tetragonal Ga2BAs3 (space group I-4m2), neutral antisite As on the B sublattice, 54-atom supercell, elemental reference states by HSE06 (remark: doubtful: it includes the strain energy of another functional's geometry) => formation energy 0.45 eV
tetragonal La2Rh4Ge3Si (space group P-4m2), neutral antisite Ge on the Rh sublattice (site 1 of 3), 40-atom supercell, elemental reference states by rev-vdW-DF2 (remark: doubtful: it includes the strain energy of another functional's geometry) => formation energy 1.46 eV
trigonal Ba3Sc2ZrO9 (space group P-3m1), neutral vacancy on the O sublattice (next to 2 Sc), 30-atom supercell, elemental reference states by r2SCAN => formation energy -0.32 eV
monoclinic Ni5Cu3In4 (space group P2/m), neutral vacancy on the Cu sublattice (next to 4 In and 8 Ni), 24-atom supercell, elemental reference states by r2SCAN => formation energy 1.10 eV
orthorhombic AuNbS3 (space group Cmcm), neutral vacancy on the Au sublattice, 30-atom supercell, elemental reference states by HSE06 (remark: doubtful: it includes the strain energy of another functional's geometry) => formation energy 0.67 eV
triclinic Ni12P5 (space group P-1), neutral P self-interstitial, 34-atom simulation cell, P-rich chemical potentials by mBEEF (remark: doubtful: it includes the strain energy of another functional's geometry) => formation energy 2.25 eV
HfMoGe (space group P31m), neutral Ge vacancy (next to 3 Hf and 6 Mo), 27-atom cell, from the pure elements by PBEsol => formation energy 3.17 eV
tetragonal Y2Sc3In3N8 (space group P-4m2), neutral antisite Y on the In sublattice (site 1 of 3), 32-atom supercell, elemental reference states by PBEsol => formation energy -4.24 eV
tetragonal Au2In3Sn (space group P-4m2), neutral vacancy on the In sublattice (site 3 of 3), 24-atom supercell, elemental reference states by r²SCAN+rVV10 (remark: doubtful: it includes the strain energy of another functional's geometry) => formation energy 1.02 eV
cubic RhNiAuIn (space group F-43m), neutral vacancy on the Ni sublattice, 32-atom supercell, elemental reference states by r2SCAN => formation energy 0.03 eV
In6N5As (space group P3m1), neutral N vacancy (site 2 of 5), 36-atom cell, from the pure elements by rVV10 (remark: doubtful: it includes the strain energy of another functional's geometry) => formation energy 1.46 eV
Sc2Cu2Bi (space group P4/mbm), neutral Sc vacancy, 30-atom cell, from the pure elements by r2SCAN => formation energy 2.96 eV
trigonal ordered Ga0.25Al0.75Sb (space group P3m1), neutral antisite Al on the Sb sublattice (site 4 of 4), 32-atom supercell, elemental reference states by PET-OMat-S (machine-learned potential) => formation energy 2.15 eV
monoclinic Co5Ni2Al7 (space group C2/m), neutral antisite Ni on the Al sublattice (next to 6 Al, 6 Co and 2 Ni), 28-atom supercell, elemental reference states by r2SCAN => formation energy 1.46 eV
BaScP2O8 (space group P-3m1), neutral H interstitial, 36-atom cell, from the pure elements by PBEsol => formation energy -2.71 eV
Ga3Al5N7As (space group Cm), neutral N vacancy (site 6 of 7), 32-atom cell, from the pure elements by r2SCAN => formation energy 4.74 eV